{"formula": "hydroxyl-covered (0001) face of alpha-Al2O3 with 15.3 bridged OH groups/nm²", "case": "band of the Si-Cl stretch of Cl bonded to Si (mixed with the motion of the slab's own bonds; one mode per cell) at the reacting site after the step O-H* + SiH2Cl2 → O-SiH2Cl* + HCl, lateral cell size 1.4 nm²", "xc": "DFT (PBEsol)", "remark": "the product may have lower forms", "⟨d⟩ of the stretching bonds [Å]": 2.095}
{"formula": "a free-standing (001) film of 6 cation layers cut from polar orthorhombic (Pca21) Hf0.5Zr0.5O2", "case": "polar axis c, Hf and Zr in alternate planes, 1×2 cell, with 2 × (OH⁻ added on the positive face and H⁺ added on the negative face), doped with 2 N for O and 1 O vacancy per 53 Å² cell, dopants in the outermost cation layer at the polarization's positive face", "xc": "r²SCAN on r²SCAN+rVV10 geometries", "remark": "not checked against measurements; includes a lasting rearrangement of the host", "energy to dissolve nitrogen, consuming NH3 and producing H2O [eV per N]": 2.211}
{"formula": "solution-phase reaction H3PO4 + Si(OH)3(SiH3) → Si(OH)3(OP(O)(OH)2) + SiH4 (solvent: water)", "case": "undissociated solutes at 1 mol L⁻¹ in pure water, no explicit solvent molecules", "xc": "ωB97M-V/SMD//B3LYP-D4", "remark": "checked against only a few measurements", "ΔG of reaction (25 °C) [kJ mol⁻¹]": -122.2, "electronic energy of reaction [kJ mol⁻¹]": -126.8}
{"formula": "electron-impact production of N⁺ from gaseous SiN with neutral Si and 2 free electrons in the final state", "case": "parent molecule: silicon mononitride", "xc": "ωB97M-V//ωB97X-D3(BJ)", "remark": "not checked against measurements", "Eth (thermochemical, 0 K) [eV]": 19.11}
{"formula": "hexagonal VSi2", "sg": "P6_222", "case": "P interstitial", "xc": "RPBE + defect scattering theory", "remark": "not checked against measurements; only the initial slope, as a whole at.% may add far less", "isotropic average of the dilute-limit defect resistivity per at.% [μΩ cm per at.%]": 70.6}
{"formula": "gas-phase dissociation n-C6H14⁺ → CH3CH2CH2CH2CH2 + CH3⁺", "case": "parent molecule: hexane", "xc": "ωB97M-V//ωB97X-D3(BJ)", "remark": "not checked against measurements", "0 K dissociation energy [eV]": 3.67}
{"formula": "amorphous SiO2 with 4.1 OH per nm², carrying the product of O-H* + Ru(PhEt)(Et-chd) → O-Ru(PhEt)(Et-chd·H)*", "case": "H2 adsorbed, 1.45 nm² cell", "xc": "r²SCAN+rVV10", "remark": "not checked against measurements; one patch of a glass that a learned potential made; the precursor's own reaction is doubtful; the slab has a lower form", "molecular adsorption energy (negative if bound) [eV]": -0.07}
{"formula": "Cu2O(100) with 5.6 bridging OH per nm² (a model of copper's native oxide)", "case": "reaction RuCpEt(CO)2 → C9H9O2Ru* + H* (by C-H scission; RuCpEt(CO)2 = dicarbonyl(cyclopentadienyl)(ethyl)ruthenium), 1.43 nm² cell, gas at 10 Pa", "xc": "transition-state theory on rev-vdW-DF2//r²SCAN+rVV10", "remark": "this method missed its lab check on sticking probabilities; a by-product's leaving isn't counted; the product can fall back, so it assumes a further step that takes 1 s; with estimated vibrations", "log₁₀ of the net reaction rate per surface site (s⁻¹) at 150 °C, side reactions ignored": -9.3, "log₁₀ of the net reaction rate per surface site (s⁻¹) at 250 °C, side reactions ignored": -8.5, "log₁₀ of the net reaction rate per surface site (s⁻¹) at 350 °C, side reactions ignored": -9.3, "log₁₀ of the net reaction rate per surface site (s⁻¹) at 450 °C, side reactions ignored": -9.9}
{"formula": "Cr + Se system (two neutral atoms in free space)", "case": "lowest unrestricted SCF solution located", "xc": "scalar-relativistic r²SCAN", "S² expectation value at an internuclear distance of 2 Å": 6.30}
{"formula": "amorphous InGaZnO4 cooled from the melt at 270 K/ps", "case": "Zn atom (bonded to 4 O at 1.91 to 2.04 Å), defect-free, melt-quenched sample 8", "xc": "HSE06 on r²SCAN geometries", "remark": "such values missed their lab check; a learned potential made the glass", "⁶⁷Zn C_Q [MHz]": -27.2}
{"formula": "beta-Si3N4", "sg": "P6_3/m", "case": "substitutional Hf impurity at the Si site, in the q = 0 charge state", "xc": "DFT (r2SCAN)", "remark": "such values missed their lab check", "ΔEB(Si 2p) relative to the perfect crystal (initial state, mean of 2 atoms 3.1 Å from the defect centre) [eV]": -0.08, "initial-state Si 2p core-level binding-energy shift relative to the perfect crystal (single atom 3.2 Å from the defect center, lower value of the 2 inequivalent sites at that distance) [eV]": -0.21, "initial-state Si 2p core-level binding energy shift relative to the pristine crystal, averaged over 2 atoms at 3.2 Å from the defect center (higher value of 2 inequivalent site types at that distance) [eV]": -0.08, "initial-state shift in N 1s core-electron binding energy (ΔCEBE) from its perfect-crystal value, for a single atom 3.2 Å from the defect center [eV]": 0.27, "initial-state shift in N 1s core-electron binding energy (ΔCEBE) from its perfect-crystal value, for a single atom 3.4 Å from the defect center [eV]": 0.16, "initial-state shift in N 1s core-electron binding energy (ΔCEBE) from its perfect-crystal value, for a single atom 4.6 Å from the defect center [eV]": -0.19}
{"formula": "borophosphosilicate glass with three B and two P to 14 Si (modelled as Si28B6P4O75)", "case": "reaction B-O + HCl → B-Cl + H-O of one molecule with one B-O bond, at one 1.37 Å bond picked for a low transition state, with the attacked B bonded to 3 O, and the leaving O to 1 B and 1 Si at an angle of 118° to the bond, with the molecule beside it, before it reacts", "xc": "r²SCAN+rVV10", "remark": "the glass is a bond-switching model", "net charge on the attacked B by Bader partitioning [e]": 2.41, "QTAIM charge of the leaving O atom [e]": -1.61, "AIM charge on the chlorine atom from the reactant molecule [e]": -0.43, "atoms-in-molecules (AIM) net charge of the transferred hydrogen [e]": 0.40}
{"formula": "a-InGaZnO (In:Ga:Zn = 1:2:1)", "case": "In atom (neighbours O at 2.07, 2.11, 2.13, 2.17 and 2.23 Å; nearest metal Ga at 3.09 Å; 5.04 Å from the defect) at an O vacancy holding one H (charge 0; as H on metal; the missing O was bonded to 3 In and 1 Ga; nearest metals Ga at 2.2 Å, In at 2.4 Å, In at 2.5 Å, In at 2.6 Å and Zn at 3.1 Å)", "xc": "HSE06 on r²SCAN geometries", "remark": "a learned potential made the glass; it may ionize in a larger cell; this form is never the stable one in HSE06", "s contribution to the local spin moment in the PAW sphere [electrons]": 0.003, "on-site p spin magnetisation within the PAW radius [electrons]": 0.000, "atomic d spin population ρd within the PAW radius [electrons]": 0.000}
{"formula": "cleavage of surface-bound AlH into adsorbed Al and H atoms on the Al-terminated (100) facet of RuAl", "xc": "optB88-vdW//rev-vdW-DF2", "remark": "the same calculation in rev-vdW-DF2 missed its lab check", "transition-state energy relative to the adsorbed reactant [eV]": 0.61}
{"formula": "pristine W(110)", "case": "reaction HfCp(NMe2)3 → C11H22HfN3* + H* (by C-H scission; HfCp(NMe2)3 = (cyclopentadienyl)tris(dimethylamido)hafnium) at a full inhibitor layer of octylphosphonic acid (bound by OctPO3H2 → PC8H18O3* + ½ H2; 5.4 per nm²), less one molecule per cell,, supercell area 1.48 nm², p_gas = 10 Pa", "xc": "transition-state theory on r²SCAN+rVV10", "remark": "not checked against measurements; a surface atom is drawn up, over an unknown barrier; from a constrained structure, not a true saddle; the final products' energy is unknown; the reference layer relaxed to a lower form; with estimated vibrations", "log₁₀ of the net reaction rate per surface site (s⁻¹) at 150 °C, side reactions ignored": -100.4, "log₁₀ of the net reaction rate per surface site (s⁻¹) at 250 °C, side reactions ignored": -82.6, "log₁₀ of the net reaction rate per surface site (s⁻¹) at 350 °C, side reactions ignored": -70.4}
{"formula": "bare C54-phase TiSi2(001)", "case": "O atom (bonded to N, and to Ti of the surface) of intact adsorbed NO, surface coverage 0.64 nm⁻²", "xc": "r²SCAN+rVV10", "remark": "the thin slab distorts; the surface is metastable, as it has a lower form; at best metastable, as a reacted form is lower", "oxygen–nitrogen bond length [Å]": 1.39, "adsorbate–substrate bond distance d(O–Ti) [Å]": 1.93, "vertical distance above the highest heavy atom of the adsorbate-free surface [Å]": 1.9}
{"formula": "reaction Ru(Me-amd)2* + O* → Ru(CH3NC(CH3)NCH2)(Me-amd)* + OH* on Ru(0001)", "case": "Me-amd: N,N'-dimethylacetamidinate", "xc": "RPBE//rev-vdW-DF2", "remark": "this method puts whole depositions too far uphill", "ΔE_rxn (species adsorbed separately) [eV]": 0.39}
{"formula": "Os on Ta(100) in pseudomorphic registry", "case": "1 ML film", "xc": "r²SCAN+rVV10", "surface work function [eV]": 4.25, "d_min(first layer–Ta_sub) [Å]": 2.62, "average Bader charge of the first-layer atoms [e]": -1.13, "magnitude of the topmost atomic layer's Hirshfeld magnetic moment per atom (spin only) [Bohr magnetons]": 0.00, "top-layer d-band center, εd − EF [eV]": -1.15}
{"formula": "slab model of the orthorhombic Pca21 HfO2 (011) surface (free-standing, 6 cation layers)", "case": "P along c, 1 F⁻ adsorbed on the P+ surface and 1 F substituting for O on the P− surface per 37 Å²", "xc": "one-shot HSE06 on r²SCAN+rVV10 orbitals and geometries", "remark": "not checked against measurements", "surface formation energy (mean of both faces, relative to the crystal and free HF and H2O at 0 K) [J/m^2]": 0.92, "E_form referenced to monoclinic P21/c bulk and free molecular HF and H2O at 0 K [meV per cation]": 425.5, "parent bulk phase energy with the monoclinic (P21/c) bulk set to zero [meV per cation]": 71.9, "total-energy change from the pristine slab per charge pair introduced at the surfaces, with HF as reactant and H2O as product (negative = exothermic) [eV]": -4.112, "ionisation potential shift relative to the clean slab (measured from the bulk valence band maximum, averaged over the two faces) [eV]": 1.03}
{"formula": "Si(001)-2x1:H containing one As atom in the subsurface position right below the reaction site", "case": "reaction H* + H* → H2(g) (recombinative desorption) at the two atoms of one dimer (Si-H and Si-H), 2.36 nm² slab cell", "xc": "r²SCAN+rVV10", "remark": "not checked against measurements; its electronic state is in doubt", "energy change of reaction, final state = separated products [eV]": 1.30, "reaction energy ΔE before by-product desorption, products adsorbed [eV]": 1.27, "E_des of the gaseous product [eV]": 0.03}
{"formula": "electron-impact dissociative attachment of AlH2(NH2) gas forming AlH(NH2) and H⁻", "xc": "ωB97M-V//ωB97X-D3(BJ)", "remark": "not checked against measurements", "Eth (thermochemical, 0 K) [eV]": 2.96}
{"formula": "HCOOH → HOCH + O (gas phase)", "case": "parent molecule: formic acid", "xc": "PBE0-D3(BJ)//ωB97X-D3(BJ)", "remark": "not checked against measurements", "bond dissociation energy at 0 K [eV]": 7.65}
{"formula": "reaction of H3O⁺(aq) with the SiO2 model cluster Si(OSiH3)2Cl-OSiH3 that hydrolyzes the Si–O bond", "case": "associative pathway, second alternative to the lowest one located, 3 additional explicit waters, etchant concentration 1 mol/L", "xc": "PBE0-D3(BJ)/SMD//B3LYP-D4", "remark": "this method missed its lab check; probably too high, as the hydronium must stay beside the bond", "ΔG‡ at 25 °C (maximum rise in G from the reactants or any prior minimum) [kJ mol⁻¹]": 127.9}
{"formula": "gas-phase dissociative electron attachment e⁻ + Hf(SiH3)(OMe)3 → Hf(OMe)3 + SiH3⁻", "xc": "r²SCAN-D4//ωB97X-D3(BJ)", "remark": "not checked against measurements", "Eth (thermochemical, 0 K) [eV]": 1.45}
{"formula": "SiH4 on the bare copper (100) surface", "case": "molecular adsorption, coverage 0.99 nm⁻²", "xc": "r²SCAN+rVV10", "remark": "this method missed its lab check; at best metastable, as a reacted form is lower in r2SCAN+rVV10", "adsorption energy, defined as E(adsorbate/surface) − E(surface) − E(free adsorbate) [eV]": -0.78}
{"formula": "adjacent Mo and Se vacancies in a freestanding 2H-MoSe2 monolayer", "xc": "r²SCAN+rVV10", "remark": "such values missed their lab check", "ε(0/+) − Ev [eV]": 0.04, "Ec − ε(0/+) [eV]": 1.53, "(+1/0) charge transition level relative to the vacuum level [eV]": -5.54, "ε(-/0) − Ev [eV]": 0.84, "Ec − ε(-/0) [eV]": 0.73, "(0/-1) charge transition level relative to the vacuum level [eV]": -4.74}
{"formula": "interstitial H in a non-crystalline In-Ga-Zn mixed oxide (In:Ga:Zn = 1:4:1 by moles of metal)", "case": "average of all samples", "xc": "r²SCAN + transition-state theory", "remark": "a learned potential made the glass; the activation energy is too high, to judge by measurements", "log10 D (cm²/s) at 100 °C, EF at the CBM, with trapping in charge state -1": -19.8, "log10 D (cm²/s) at 200 °C, EF at the CBM, with trapping in charge state -1": -15.9, "log10 D (cm²/s) at 300 °C, EF at the CBM, with trapping in charge state -1": -13.3, "log10 D (cm²/s) at 400 °C, EF at the CBM, with trapping in charge state -1": -11.5}
{"formula": "gas-phase reaction Al(N(CH3)2)2F → Al(N(CH3)2)2 + F", "xc": "a collision-limit estimate on ωB97M(2)//PBE0-D3(BJ) with Lindemann falloff", "remark": "not checked against measurements", "upper-limit log10 k (k in s⁻¹) at 300 °C with 100 Pa of N2 as bath gas": -42.8}
{"formula": "rutile SnO2", "case": "substitutional Fe impurity at the Sn site, charge -1, spin 5/2, about D2h symmetry, nucleus: Fe with 6 O at 2.04 to 2.05 Å, part of the defect and with the most spin", "xc": "PBEsol on HSE06 geometries", "integrated spin magnetization in the atom's Voronoi volume [electrons]": 4.068}
{"formula": "V_Se in free-standing monolayer 1T-HfSe2", "xc": "hybrid DFT (HSE06)", "remark": "depends on the cell's size; not checked against measurements", "E_form of the neutral state, Se-rich limit (μ_Se = bulk Se) [eV]": 3.52, "zero-charge formation energy in Hf-rich growth conditions [eV]": 1.19, "zero-charge formation energy in Se-rich growth conditions [eV]": 3.52}
{"formula": "the gas-phase reaction Ru(chd)(CO)2 + SiH3NHSiH3 → RuH(N(SiH3)2)(chd)(CO)2", "case": "second reactant: a molecular model of an imide bridge; surface modeled: silicon nitride; chd: 1,3-cyclohexadiene", "xc": "ωB97M-V//ωB97X-D3(BJ)", "remark": "not checked against measurements; the new group bends back onto the metal, which a surface may not allow; a species has a lower, rearranged form", "ΔH_rxn at 298 K [kJ mol⁻¹]": -22.2, "free enthalpy of reaction ΔrG at 100 °C and 1 bar [kJ mol⁻¹]": 51.4, "free enthalpy of reaction ΔrG at 200 °C and 1 bar [kJ mol⁻¹]": 71.1, "free enthalpy of reaction ΔrG at 300 °C and 1 bar [kJ mol⁻¹]": 90.5, "free enthalpy of reaction ΔrG at 400 °C and 1 bar [kJ mol⁻¹]": 109.7}
{"formula": "gaseous Ta(tBu)Cl4", "case": "name: (tert-butyl)tetrachlorotantalum", "xc": "ωB97M-V without VV10//ωB97X-D3(BJ)", "permanent electric dipole moment [D]": 2.90}